Simulation summary

Calculations on Li_C in diamond (C) (charge -1, spin 1, about Cs symmetry, nucleus: C with 4 C at 1.49 to 1.55 Å, 1.49 Å from the atom with the most spin, mean of 2 alike) with HSE06 yield a smallest-magnitude principal value of the ¹³C hyperfine tensor of -6.04 MHz, an A(¹³C) principal value (second largest in magnitude) of -8.51 MHz, a principal ¹³C hyperfine coupling constant of largest magnitude of -9.03 MHz and a core contribution to A_iso(¹³C) of 0.62 MHz.
Calculations on the P_Si-Va_C complex in zinc-blende SiC (3C polytype, charge +2, spin 1/2, about C3v symmetry, nucleus: C with 4 Si at 1.88 to 1.89 Å, 4.68 Å from the atom with the most spin, mean of 3 alike) with HSE06 yield a smallest-magnitude principal value of the ¹³C hyperfine tensor of 3.65 MHz, an A(¹³C) principal value (second largest in magnitude) of 3.69 MHz, a principal ¹³C hyperfine coupling constant of largest magnitude of 7.86 MHz and a core contribution to A_iso(¹³C) of -1.41 MHz.